Calculated properties

formula & space group & system & functional & remark & result \\
\hline
4H-carborundum & - & sodium at the silicon position, defects of charge -3 on quasi-cubic Si sites of the 4H lattice, mean over crystal directions, ignoring scattering by free carriers & HSE06 (partly with r2SCAN force constants) + T-matrix and Boltzmann transport & the same calculation in r2SCAN missed its lab check on dopants that give free carriers; the defect's scattering is probably a little low; from a small supercell, whose images affect the defect strongly & κ$_{L}$ at room temperature with 1 × 10¹⁷ defects/cm³ 470 W/(m K); k$_{L}$ (300 K, defect conc. 1e18 cm⁻³) 460 W/(m K); lattice thermal conductivity κ$_{l}$ (300 K, 1e19 defects/cm³) 395 W/(m K); κ$_{L}$ at room temperature with 1 × 10²⁰ defects/cm³ 235 W/(m K); κ$_{lat}$(300 K) at a defect concentration of 1×10²¹ cm⁻³ 101 W/(m K) \\
lanthanum sesquioxide & P-3m1, #164 & A-type structure, in shear on (10-11) along [-12-10], other stresses relaxed & r²SCAN & not checked against measurements; the indices depend on the axes' setting, which may be turned 180° about c from the usual one & engineering shear strain γ at the ideal shear strength 28 % \\